formula & case & functional & result \\
\hline
first transition state in the aqueous cleavage of the Si-C bond of Si(OH)2F-CH2SiH3 (a cluster model of SiC or SiCO) by OH⁻ & 3 further explicit waters, etchant at 1 mol/L, associative path; at this point: Si-O forms and 2 H transfers & B3LYP-D4/C-PCM & internuclear distance of the scissile Si–C bond to the leaving group 1.873 angstrom; magnitude of the unstable-mode frequency 235 1/cm; length of the forming Si–O bond 2.072 angstrom; angle between the incoming and leaving groups at the reaction center 86 ° \\
first-order saddle point on the gas-phase ligand-exchange pathway from Co(CH₂CHCH₂)(CO)₃ + SiH₂Cl₂ to CoH(CO)₃ + SiHCl₂CH₂CHCH₂ & singlet pathway & ωB97X-D3(BJ) & length of the forming Si–C bond 2.08 angstrom; Mayer bond order of the incipient Si···C bond 0.67 \\